DFT results

Within PBEsol+SOC, Zr_La in LaIrAl6 in P4/mmm, No. 123 (sublattice concentration 1/4) is found to have an electronic density of states near the Fermi level (within about 0.4 eV) of 0.345 states/eV per atom.
Pt_Pd (site 2 of 2) in Fe3Pd2 in P4/mmm, No. 123 (dopant: Pt, 25%) was studied in HISS, where its electronic density of states near the Fermi level (within about 0.4 eV) equals 0.250 states/eV per atom, its spin polarisation near the Fermi level equals -25.40 %, its total spin magnetic moment of the cell equals 20.66 Bohr magnetons and its largest local magnetic moment (spin contribution) equals 3.547 Bohr magnetons.
Pt_V^× in a sheet of PtV2Te6 (27 atoms per supercell) was studied in r²SCAN+D3(BJ), where its electronic density of states near the Fermi level (within about 0.4 eV) equals 0.318 states/eV per atom, its spin polarisation near the Fermi level equals 34.55 % and its largest local magnetic moment (spin contribution) equals 1.836 Bohr magnetons.
La2BiTe in R-3m, No. 166 was studied in r²SCAN+SOC, where its electronic density of states near the Fermi level (within about 0.4 eV) equals 0.478 states/eV per atom.
Within GGA-PBEsol, Vac_Al^× (next to 4 Co and 4 Ir) in IrCo4Al5 in Cmmm, No. 65 (40 atoms per supercell) is found to have an electronic density of states near the Fermi level (within about 0.4 eV) of 0.389 states/eV per atom.
Y5CN4 in R-3m, No. 166 was studied in GGA-PBEsol, where its electronic density of states near the Fermi level (within about 0.4 eV) equals 0.261 states/eV per atom.
Within WC, Pt_Ni (next to 8 Ni and 4 Si) in VNi6Si in P4/mmm, No. 123 (dopant: Pt, 16.7%) (remark: doubtful: the average over energy may be far from the value at the Fermi level itself, and can even change the other way) is found to have an electronic density of states near the Fermi level (within about 0.4 eV) of 0.886 states/eV per atom.
Within HSE, Ta_W^× (site 2 of 2) in TaW4N5 in P-6m2, No. 187 (40 atoms per supercell) is found to have an electronic density of states near the Fermi level (within about 0.4 eV) of 0.356 states/eV per atom.
Within BEEF-vdW, Ga_Mg^× in MgPd2Ga in Fm-3m, No. 225 (32 atoms per supercell) is found to have an electronic density of states near the Fermi level (within about 0.4 eV) of 0.390 states/eV per atom.
Within GGA-PBEsol, Fe_V^× in V3FeGaSe8 in R3m, No. 160 (26 atoms per supercell) is found to have an electronic density of states near the Fermi level (within about 0.4 eV) of 0.477 states/eV per atom, a spin polarisation near the Fermi level of -20.47 %, a total spin magnetic moment of the cell of 3.188 Bohr magnetons and a largest local magnetic moment (spin contribution) of 0.838 Bohr magnetons.
Ni_Zn (next to 4 Ag and 8 Zn) in Ag4Zn5 in I4/mmm, No. 139 (sublattice concentration 1/15) was studied in GGA-PBEsol, where its electronic density of states near the Fermi level (within about 0.4 eV) equals 0.290 states/eV per atom.
NbMnPt14 in P4/mmm, No. 123 was studied in mBEEF, where its electronic density of states near the Fermi level (within about 0.4 eV) equals 0.990 states/eV per atom, its spin polarisation near the Fermi level equals 6.43 % and its largest local magnetic moment (spin contribution) equals 4.124 Bohr magnetons.